Computed values

## sinoite (Si2N2O), boron replacing silicon paired with fluorine replacing oxygen, charge -1, spin 1/2, about C1 symmetry, nucleus: N with 3 Si at 1.69 to 1.79 Å, 1.79 Å from the atom with the most spin
HSE06 results
remark: this charge is never the stable one
net p spin on the atom (in its PAW sphere): 0.013 electrons